{"compound": "hcp Sc", "space_group": "P6₃/mmc", "method": "LDA", "bulk modulus B0 [GPa]": 62, "experimental value": "bulk modulus 54.6 GPa (hcp)"}
{"compound": "face-centered cubic Pb", "method": "PBE+D3", "bulk modulus B0 [GPa]": 45, "experimental value": "bulk modulus 44 GPa (approximate value)"}